Simulation summary

Crystal; Space group; Case; Method; Result
Sr3GeN3; No. 148; point defect P_Ge, site fraction 1/6; r2SCAN+D3(BJ); "net spin magnetisation per cell 0.997 μ_B; highest spin magnetic moment among all atomic sites 0.016 μ_B"
Ga7As5Sb2; R3m; -; DFT-r2SCAN; calculated energy separation between the highest filled and lowest empty states 0.000 eV